Within GGA-PBEsol, the (311) surface of NiSi2 [Fm-3m] (9.8 Å film) is found to have a density of states N(E) averaged over approximately E_F ± 0.2 eV of 0.289 states/eV per atom.
The neutral P vacancy in BaAlP2O8 [P-3m1] (periodic cell with 36 atoms) was studied in r²SCAN (remark: doubtful: the average over energy may be far from the value at the Fermi level itself, and can even change the other way), where its density of states N(E) averaged over approximately E_F ± 0.4 eV equals 0.480 states/eV per atom.
Within MS-PBEl, a Zn-for-Cu substitution (next to 1 Cu and 11 Pd) in Pd8Cu3 [C2/m] (sublattice concentration 1/9) is found to have a density of states N(E) averaged over approximately E_F ± 0.4 eV of 1.123 states/eV per atom.
KCuH2 [I-42d] was studied in MACE-MPA-0 (machine-learned potential), where its mean atomic volume equals 14.2 A^3/atom.
The (001) surface of MgMnF4 [C2/c] (5.5 Å film) was studied in r²SCAN, where its net magnetic moment μ equals 0.83 μ_B/atom.
Ba2TiSnO6 [Pmm2] was studied in GGA-PBEsol, where its unit-cell edge length a equals 4.049 Å, its unit cell dimension b equals 8.051 Å and its unit cell dimension c equals 4.100 Å.
Within r2SCAN+rVV10, a neutral Sc-on-Nb antisite in ScNbSi [I4/mmm] (30-atom supercell, elemental reference states) (remark: doubtful: it includes the strain energy of another functional's geometry) is found to have an E_f of 0.11 eV.
A neutral In interstitial in Y6In2CO [Fm-3m] (30-atom cell, from the pure elements) was studied in HSE (remark: doubtful: it includes the strain energy of another functional's geometry), where its E_f equals 3.96 eV.
Within r²SCAN, neutral O at an interstitial site in Co7NiB8 [Pm] (periodic cell with 32 atoms) (remark: doubtful: the average over energy may be far from the value at the Fermi level itself, and can even change the other way) is found to have a density of states N(E) averaged over approximately E_F ± 0.4 eV of 0.359 states/eV per atom.
Within OFR2, an Y-for-Sc substitution (5-fold site) in Sc8Ru2Al [Cm] (sublattice concentration 1/24) (remark: doubtful: it includes the strain energy of another functional's geometry) is found to have a substitutional energy of 0.13 eV.
CrIrAl2 [Fm-3m] was studied in r²SCAN, where its bulk modulus K equals 180 GPa.
Ni substituting for Zn in Hf3ZnO [Cmcm] (1 in 6) was studied in MVS, where its density of states N(E) averaged over approximately E_F ± 0.4 eV equals 0.517 states/eV per atom.
Ta4Co7IrAl4 [Fd-3m] (dopants far apart) was studied in HSEsol (remark: doubtful: it includes the strain energy of another functional's geometry), where its pair interaction energy (negative = attractive) equals -0.051 eV.
Within HISS+SOC, the (010) surface of Mg2Cd3S5 [Imm2] (10.2 Å film) is found to have a calculated energy gap of 3.39 eV.
Within GGA-PBEsol, Ni7As2Te [I4/mmm] is found to have a density of states N(E) averaged over approximately E_F ± 0.4 eV of 0.725 states/eV per atom.
Within TM, the (1 0 0) Sn2Te5 surface [C2/m] (film thickness 17.5 Å) (remark: doubtful: it includes the strain energy of another functional's geometry) is found to have a surface energy γ of 0.14 J/m2.